Calculated properties

Q: What does r2SCAN give for ordered Hf<sub>0.75</sub>Ti<sub>0.25</sub>C (No. 47)?
A: The mean atomic volume is 11.9 A^3/atom.

Q: What does PBEsol give for TiSiC<sub>2</sub> (No. 160) (remark: without LO-TO splitting)?
A: The highest Γ-point phonon frequency is 753 cm-1.

Q: What does HSE06 give for WV2Cr (P4mm)?
A: The calculated band gap is 0.00 eV.

Q: What does r2SCAN give for Ba2Lu2O5 (P4/mmm) (-1.5% biaxial strain in the (001) plane) (remark: without LO-TO splitting)?
A: The highest Γ-point phonon frequency is 712 cm-1.

Q: What does LAK give for ordered Hf<sub>0.5</sub>Zr<sub>0.5</sub>S<sub>1.5</sub>Te<sub>0.5</sub> (No. 156)?
A: The DOS within ~0.2 eV of E<sub>F</sub> is 0.186 states/eV per atom.

Q: What does PET-OMAD-S (machine-learned potential) give for BaAg2Si2 (I4/mmm) (remark: without LO-TO splitting)?
A: The highest Γ-point phonon frequency is 361 cm-1.

Q: What does PBEsol give for Hf4GaGeC2 (P-6m2)?
A: The mean atomic volume is 15.7 A^3/atom.

Task: estimate the PBEsol result for SrBe<sub>2</sub>N<sub>2</sub> (No. 140) (remark: doubtful: two programs disagree under PBEsol).
Answer: CTE perpendicular to c at 300 K 1.411 ppm/K